Crystal	Case	Functional	Remark	Result
adsorbed CH3CH2OH on Rh(111) with preadsorbed CH2CHCH2 at 3.0 per nm²	A = 1.01 nm²	rev-vdW-DF2	this method missed its lab check on clean surfaces; it binds differently on the clean surface	change in adsorption energy from the clean surface (positive if weaker) 0.15 eV
single Co adatom on uncoated GaN(10-10)	-	r²SCAN+rVV10	this method missed its lab check on metal adatoms; functionals disagree on its spin; one such structure, met by chance	adsorption energy from the free atom, once it has entered or rearranged the surface -3.401 eV